{"formula": "NbCoPb", "sg": "F-43m", "xc": "DFT-PBEsol", "lowest q = 0 optical phonon frequency ν_opt (minus sign if imaginary) [cm^-1]": 182.5}
{"formula": "NiCuSb2", "sg": "P-3m1", "case": "-2% biaxial strain in the (11-20) plane", "xc": "DFT-PBEsol", "lowest q = 0 optical phonon frequency ν_opt (minus sign if imaginary) [cm^-1]": 114.9}